DFT results

With HSE06//r²SCAN+rVV10, we obtain for the reaction O(surface) + 2 HF(g) → 2 F(surface) + H2O(g) on rearranged form of amorphous SiO2 with F, after replacing 2.1 O per nm² by 2 F each (1.45 nm² cell) (remark: not checked against measurements; one patch of a glass that a learned potential made) a mean reaction energy (from zero up to this coverage) of -1.03 eV and a mean reaction energy (from 1.4 per nm² up to this coverage) of -0.81 eV.
With RPBE//r²SCAN+rVV10, we obtain for the reaction O(surface) + 2 HF(g) → 2 F(surface) + H2O(g) on initially bare rutile TiO2(110), after replacing 1.7 O per nm² by 2 F each (1.15 nm² cell) (remark: not checked against measurements; a rebuilt layer, which a real surface needn't reach; sensitive to the slab's thickness) a mean reaction energy (from zero up to this coverage) of -1.44 eV and a mean reaction energy (from 0.9 per nm² up to this coverage) of -1.38 eV.
With HSE06//r²SCAN+rVV10, we obtain for the reaction Cl(surface) + HF(g) → F(surface) + HCl(g) on Si(111), with one Cl on each top Si atom, after replacing 0.9 Cl per nm² by F (1.15 nm² cell) (remark: r2SCAN+rVV10 missed its lab check on metals) a mean reaction energy (from zero up to this coverage) of -0.24 eV.
Calculations on the reaction F(g) → F(surface) on Ru(0001) with O preadsorbed in 25% of the hcp hollows (2×2) after an uptake of 11.9 × 10¹⁴ F atoms/cm² (1.01 nm² supercell) with r²SCAN+rVV10 (remark: this method missed its lab check; a rebuilt layer, which a real surface needn't reach) yield a mean reaction energy (from zero up to this coverage) of -3.67 eV.
With rev-vdW-DF2//r²SCAN+rVV10, we obtain for the reaction O(surface) + 1/2 S2(g) → S(surface) + 1/2 O2(g) on previously adsorbate-free noncrystalline HfO₂ surface in which 2.5 oxygen atoms per nm² have been exchanged for sulfur (1.20 nm² supercell) (remark: not checked against measurements; a rebuilt layer, which a real surface needn't reach; one patch of a glass that a learned potential made) a mean reaction energy (from zero up to this coverage) of 1.57 eV.
Calculations on the reaction Cl(g) → Cl(surface) on clean Ag(100) surface after uptake of 6.0 Cl atoms/nm² (1.33 nm² supercell) with RPBE//r²SCAN+rVV10 (remark: r2SCAN+rVV10 missed its lab check) yield a mean reaction energy (from zero up to this coverage) of -2.62 eV.
Calculations on the reaction HCl(g) → Cl(surface) + 1/2 H2(g) on clean Al(100) surface after uptake of 12.6 Cl atoms/nm² (1.27 nm² supercell) with r²SCAN+rVV10 (remark: this method missed its lab check; a rebuilt layer, which a real surface needn't reach) yield a mean reaction energy (from zero up to this coverage) of -1.44 eV.
With rev-vdW-DF2//r²SCAN+rVV10, we obtain for the reaction N(g) → N(surface) on NiAl (110) surface, bare before adsorption, with 4.3 × 10¹⁴ N atoms/cm² adsorbed (0.92 nm² supercell) (remark: r2SCAN+rVV10 missed its lab check; a rebuilt layer, which a real surface needn't reach) a mean reaction energy (from zero up to this coverage) of -5.42 eV.
Calculations on the reaction O(surface) + 2 HCl(g) → 2 Cl(surface) + H2O(g) on Cl-substituted β-Ga₂O₃(010) (rearranged, initially clean, 0.7 O replaced per nm², 2 Cl per replaced O) (1.37 nm² supercell) with RPBE//r²SCAN+rVV10 (remark: not checked against measurements; a rebuilt layer, which a real surface needn't reach) yield a mean reaction energy (from zero up to this coverage) of -2.05 eV.
Calculations on the reaction 1/2 O2(g) → O(surface) on 1L MoS₂, adsorbed oxygen at an areal density of 0.7 atoms/nm² (1.40 nm² supercell) with r²SCAN+rVV10 (remark: not checked against measurements) yield a mean reaction energy (from zero up to this coverage) of -0.55 eV.
Calculations on the reaction 1/2 Cl2(g) → Cl(surface) on clean Mo(110) surface after uptake of 10.7 Cl atoms/nm² (0.84 nm² supercell) with RPBE//r²SCAN+rVV10 (remark: r2SCAN+rVV10 missed its lab check) yield a mean reaction energy (from zero up to this coverage) of -1.93 eV and a mean reaction energy (from 7.2 per nm² up to this coverage) of -1.03 eV.
With r²SCAN+rVV10, we obtain for the reaction H(g) → H(surface) on rearranged form of bare C54-TiSi2(001), after adsorbing 23.0 H per nm² (1.57 nm² supercell) (remark: not checked against measurements; a rebuilt layer, which a real surface needn't reach) a mean reaction energy (from zero up to this coverage) of -2.48 eV.
With rev-vdW-DF2//r²SCAN+rVV10, we obtain for the reaction NH3(g) → N(surface) + 3/2 H2(g) on initially bare Cu(110), after adsorbing 11.2 N per nm² (0.72 nm² cell) (remark: r2SCAN+rVV10 missed its lab check; a rebuilt layer, which a real surface needn't reach) a mean reaction energy (from zero up to this coverage) of 1.57 eV.
Calculations on the reaction 1/2 O2(g) → O(surface) on TiN (100) surface, bare before adsorption, with 5.6 × 10¹⁴ O atoms/cm² adsorbed (0.71 nm² supercell) with RPBE//r²SCAN+rVV10 (remark: not checked against measurements; a rebuilt layer, which a real surface needn't reach) yield a mean reaction energy (from zero up to this coverage) of -2.93 eV and a mean reaction energy (from 2.8 per nm² up to this coverage) of -3.11 eV.
Calculations on the reaction HBr(g) → HBr(surface, split or whole) on initially clean α-Al₂O₃(0001) surface after adsorption of 5.1 HBr molecules per nm² (1.37 nm² supercell) with RPBE//r²SCAN+rVV10 (remark: not checked against measurements) yield a mean reaction energy (from zero up to this coverage) of -1.56 eV and a mean reaction energy (from 2.9 per nm² up to this coverage) of -1.37 eV.
With RPBE//r²SCAN+rVV10, we obtain for the reaction OH(surface) + HCl(g) → Cl(surface) + H2O(g) on rearranged hexagonal La₂O₃(0001) surface, hydroxylated with OH groups, with 2.5 Cl/nm² substituted one-for-one for OH (1.20 nm² supercell) (remark: not checked against measurements) a mean reaction energy (from zero up to this coverage) of -0.86 eV and a mean reaction energy (from 0.8 per nm² up to this coverage) of -0.77 eV.